Calculated properties

According to r²SCAN+rVV10, tetrakis(dimethylamido)molybdenum adsorbed on bare Pt(111) (1.07 nm² cell) has a shortest distance from the molecule's Mo to the surface's Pt of 2.61 Å, a shortest distance from the molecule's N to the surface's Pt of 2.09 Å, an elongation of the molecule's most stretched Mo-N bond on adsorption of 19 % and a net Bader charge of the adsorbed molecule of 0.73 e.